crystal & space group & system & theory & remark & result \\
\hline
Cu2HgGeSe2Te2 (110) surface & Fmm2 & 14.9 Å thick film & HSE12 & doubtful & calculated band gap 0.52 eV \\
TiPtAuCu & I-4m2 & - & DFT-PBEsol & without LO-TO splitting & highest optical phonon frequency at Γ 237 1/cm \\